Computed values

r²SCAN gives a (001) slab of monoclinic CaAuGa (space group C2/m) (10.7 Å slab) an average distance from each atom to its closest neighbor of 2.730 angstrom, a slab thickness between the outermost nuclei of 8.653 angstrom and a shortest nearest-neighbor distance of 2.529 angstrom.
r²SCAN predicts that a (110) slab of orthorhombic BaZnO$_{2}$ (space group Pna2$_{1}$) (9.6 Å slab) has an average distance from each atom to its closest neighbor of 2.059 angstrom, a slab thickness between the outermost nuclei of 9.248 angstrom and a shortest nearest-neighbor distance of 1.869 angstrom.
HSE06 predicts that a (010) slab of monoclinic Ga$_{4}$AlP$_{4}$Sb (space group Cm) (7.9 Å slab) has an average distance from each atom to its closest neighbor of 2.366 angstrom, a slab thickness between the outermost nuclei of 6.977 angstrom and a shortest nearest-neighbor distance of 2.313 angstrom.
PBEsol predicts that a thin film exposing the (101) face of Ti$_{4}$SiBi$_{2}$ (~9 Å thick, indexed on the ordered crystal's axes, outermost Ti replaced by Sc) has an average distance from each atom to its closest neighbor of 2.617 angstrom, a geometric thickness (center to center of the outermost atoms) of 8.088 angstrom and a nearest-neighbour distance from a substitution site to the rest of the slab of 2.599 angstrom.
PBEsol gives the (100) surface of Gd2CoAl4Ge2 (space group I4/mmm) (8.2 Å film) an average distance from each atom to its closest neighbor of 2.583 angstrom, a slab thickness between the outermost nuclei of 6.284 angstrom and a shortest nearest-neighbor distance of 2.340 angstrom.
r²SCAN predicts that a (001) slab of orthorhombic La$_{2}$Au (space group Pnma) (4.7 Å slab) has an average distance from each atom to its closest neighbor of 2.888 angstrom, a slab thickness between the outermost nuclei of 2.733 angstrom and a shortest nearest-neighbor distance of 2.888 angstrom.
r²SCAN predicts that the (100) surface of Sr2Ag (space group Pnma) (8.8 Å film) has an average distance from each atom to its closest neighbor of 3.223 angstrom, a slab thickness between the outermost nuclei of 8.209 angstrom and a shortest nearest-neighbor distance of 3.165 angstrom.
r²SCAN predicts that a (001) slab of monoclinic CdZnGe$_{2}$O$_{6}$ (space group C2/c) (10.6 Å slab) has an average distance from each atom to its closest neighbor of 1.817 angstrom, a slab thickness between the outermost nuclei of 9.146 angstrom and a shortest nearest-neighbor distance of 1.705 angstrom.
rVV10 predicts that a free-standing 2D crystal of rhombohedral CrMn$_{3}$Te$_{8}$ (space group R-3m) (1 monolayer) has an average distance from each atom to its closest neighbor of 2.701 angstrom, a geometric thickness (center to center of the outermost atoms) of 3.210 angstrom and a lattice parameter along the a axis of 7.565 angstrom.
r²SCAN predicts that a (11-20) slab of hexagonal MgSc$_{2}$N (space group P6$_{3}$/mmc) (8.0 Å slab) has an average distance from each atom to its closest neighbor of 2.363 angstrom, a slab thickness between the outermost nuclei of 6.471 angstrom and a shortest nearest-neighbor distance of 2.025 angstrom.
HSE06 gives the (010) surface of Mg2CdO3 (space group Cc) (10.1 Å film) an average distance from each atom to its closest neighbor of 1.962 angstrom, a slab thickness between the outermost nuclei of 8.284 angstrom and a shortest nearest-neighbor distance of 1.861 angstrom.
r²SCAN gives a (100) slab of orthorhombic Ni$_{2}$SnSb (space group Pbcm) (7.9 Å slab) an average distance from each atom to its closest neighbor of 2.522 angstrom, a slab thickness between the outermost nuclei of 5.960 angstrom and a shortest nearest-neighbor distance of 2.480 angstrom.
r²SCAN predicts that a (100) slab of orthorhombic BiAlO$_{3}$ (space group Pnma) (5.4 Å slab) has an average distance from each atom to its closest neighbor of 1.877 angstrom, a slab thickness between the outermost nuclei of 4.568 angstrom and a shortest nearest-neighbor distance of 1.765 angstrom.
r²SCAN predicts that a (001) slab of tetragonal Ti$_{2}$Ge (space group P4/nmm) (14.2 Å slab) has an average distance from each atom to its closest neighbor of 2.617 angstrom, a slab thickness between the outermost nuclei of 11.57 angstrom and a shortest nearest-neighbor distance of 2.614 angstrom.
r²SCAN gives a (10-10) slab of rhombohedral Sc$_{4}$RhCu$_{2}$Ga (space group R-3m) (4.0 Å slab) an average distance from each atom to its closest neighbor of 2.586 angstrom, a slab thickness between the outermost nuclei of 3.134 angstrom and a shortest nearest-neighbor distance of 2.422 angstrom.
HSE06 predicts that a (001) slab of orthorhombic Sr$_{2}$SiO$_{4}$ (space group Fddd) (6.4 Å slab) has an average distance from each atom to its closest neighbor of 1.861 angstrom, a slab thickness between the outermost nuclei of 4.763 angstrom and a shortest nearest-neighbor distance of 1.630 angstrom.